Simulation summary

1. zinc-blende ZnS(110) with 1 ML H₂S relative to surface Zn, 1/3 ML of it dissociated into SH and H, reaction S-H* + SiH3(NiPr2) → S-SiH3* + HNiPr2 (first ligand exchange), surface cell area 1.22 nm²: r2SCAN+rVV10 (remark: the reference surface relaxed to a lower form) bond distance of the new Si-S bond in the product state 2.22 Å